| Crystal | System | Method | Quadrupole coupling eQVzz/h of ⁶⁹Ga [MHz] | Field-gradient asymmetry η | Net spin on the atom (in its Voronoi cell) [electrons] | Net s spin on the atom (in its PAW sphere) [electrons] | Net p spin on the atom (in its PAW sphere) [electrons] | Net d spin on the atom (in its PAW sphere) [electrons] |
|---|---|---|---|---|---|---|---|---|
| wurtzite GaN | Li–Fe defect pair (Li_i–Fe_Ga), charge 0, spin 2, about Cs symmetry, nucleus: Ga with 4 N at 1.91 to 1.96 Å, 3.15 Å from the atom with the most spin, mean of 2 alike | HSE | -8.63 | 0.28 | 0.007 | 0.002 | 0.004 | 0.002 |